DFT results

hexagonal 2H-MoS2 (P63/mmc) with S sites 2.08% occupied by Br (7.7×10²⁰ dopants/cm³), layered bulk, q = 0 dopants in a periodic supercell, cell fixed at the host r2SCAN+rVV10 lattice, dopant site 3m, spin-orbit coupling not included by r2SCAN on r2SCAN+rVV10 geometries (remark: not checked against measurements; another form is close in energy, and other methods may prefer it; its carriers are neither clearly free nor bound) → share of the conduction band edge on Br 1.8 %, spin splitting of the conduction band edge (minority minus majority) 0.045 eV